First-principles data

According to HSE06 hybrid DFT, fluorine at an interstitial site neighboring a substitutional arsenic impurity (F<sub>i</sub>–As<sub>Si</sub>) in Si (charge +1, spin 1/2, about Cs symmetry, nucleus: Si with 3 Si at 2.34 to 2.35 Å and 1 As at 2.39 Å, 3.44 Å from the atom with the most spin) (remark: this charge is never the stable one; probably depends on the cell's size; the isotropic part lacks core polarization) has a smallest-magnitude principal value of the ²⁹Si hyperfine tensor of -21.8 MHz, an intermediate-magnitude principal value of the ²⁹Si hyperfine tensor of -22.4 MHz and a ²⁹Si HF tensor principal value A<sub>ii</sub> (largest in magnitude) of -22.8 MHz.
At the HSE06 hybrid DFT level, boron substituting for silicon neighboring boron substituting for carbon (B<sub>Si</sub>–B<sub>C</sub>) in 4H-CSi (4H polytype, charge -1, spin 1/2, on the hexagonal site of Si and the quasi-cubic site of C, about Cs symmetry, nucleus: Si with 4 C at 1.89 to 1.92 Å, 3.05 Å from the atom with the most spin) (remark: the isotropic part lacks core polarization) shows a smallest-magnitude principal value of the ²⁹Si hyperfine tensor of -7.97 MHz, an intermediate-magnitude principal value of the ²⁹Si hyperfine tensor of -8.89 MHz and a ²⁹Si HF tensor principal value A<sub>ii</sub> (largest in magnitude) of -15.6 MHz.